Computed values

| formula | case | method | remark | ²⁹Si isotropic hyperfine coupling constant [MHz] | ²⁹Si anisotropic hyperfine parameter b (with A∥ = a + 2b) [MHz] |
|---|---|---|---|---|---|
| 4H-carborundum | vacancy–sulfur defect pair (VC–SC), 4H polytype, charge +1, spin 1/2, on the hexagonal site of C and the quasi-cubic site of C, about Cs symmetry, nucleus: Si with 3 C at 1.88 to 1.91 Å, with the most spin, mean of 2 alike | DD-PBE0 on HSE06 geometries | the isotropic part lacks core polarization | -211 | -28.4 |